DFT results

CsPb$_{2}$MoF$_{8}$ (No. 2) was studied in r2SCAN+U, where its m$_{e}$* (16° from a*) equals 0.65 m₀, its m$_{e}$* (25° from [1$\bar{1}$0]) equals 0.83 m₀ and its m$_{e}$* (14° from [01$\bar{1}$]) equals 1.5 m₀.